Computed values

| compound | symmetry | theory | unit-cell edge length a [Å] | unit-cell edge length b [Å] | lattice parameter c [Å] |
|---|---|---|---|---|---|
| InSc5N6 | P2/m | r2SCAN meta-GGA | 5.557 | 3.213 | 7.848 |